Q: What does optB88-vdW give for orthorhombic CoGeH3 (Cmcm, #63) (at a pressure of 4 GPa)?
A: The density of states within about 0.2 eV of the Fermi level is 0.376 states/eV per atom.

Q: What does DFT-PBEsol give for monoclinic Hf3CrN4 (C2/m, #12)?
A: The density of states within about 0.2 eV of the Fermi level is 0.259 states/eV per atom, the spin polarisation near the Fermi level is -53.10 % and the largest spin moment on one atom is 0.924 μB.

Task: estimate the DFT-r2SCAN result for orthorhombic Ba2InBi (Amm2, #38).
Answer: density of states within about 0.2 eV of the Fermi level 0.512 states/eV per atom and mean Fermi velocity 3.372 10⁵ m/s

Task: estimate the DFT-PBE result for cubic MgAg2 (Fd-3m, #227) (same cell size and shape as MgCu2).
Answer: density of states within about 0.2 eV of the Fermi level 0.422 states/eV per atom

Task: estimate the AM05 result for B2 AuZn (Pm-3m, #221) ((001) in-plane biaxial strain of -1%).
Answer: density of states within about 0.2 eV of the Fermi level 0.230 states/eV per atom, mean Fermi velocity 14.88 10⁵ m/s and mean in-plane stress, positive in tension -0.425 GPa

Q: What does DFT-r2SCAN give for orthorhombic ordered Ta0.5Nb0.5P (Pmm2, #25)?
A: The density of states within about 0.2 eV of the Fermi level is 0.167 states/eV per atom and the mean Fermi velocity is 3.677 10⁵ m/s.

Q: What does DFT (LDA) give for rhombohedral PtCo3SnS2 (R-3m, #166) (remark: doubtful)?
A: The density of states within about 0.2 eV of the Fermi level is 0.952 states/eV per atom and the spin polarisation near the Fermi level is 3.98 %.

Task: estimate the LAK result for trigonal MoTiSe2Te2 (P3m1, #156).
Answer: density of states within about 0.2 eV of the Fermi level 0.210 states/eV per atom

Q: What does DFT-PBE give for trigonal Sn2Pb5Si (P3m1, #156)?
A: The density of states within about 0.2 eV of the Fermi level is 0.276 states/eV per atom.

Q: What does SCAN give for CsCl-type MgAu?
A: The density of states within about 0.2 eV of the Fermi level is 0.264 states/eV per atom and the mean Fermi velocity is 14.19 10⁵ m/s.

Task: estimate the DFT-PBEsol result for Nb2W2Mo (C2/m).
Answer: density of states within about 0.2 eV of the Fermi level 0.506 states/eV per atom

Q: What does DFT-PBE give for cubic CoGe (Pm-3m, #221)?
A: The density of states within about 0.2 eV of the Fermi level is 0.439 states/eV per atom, the mean Fermi velocity is 5.125 10⁵ m/s, the spin polarisation near the Fermi level is -9.34 %, the largest spin moment on one atom is 0.863 μB and the energy relative to the P213 structure is 162.7 meV/atom.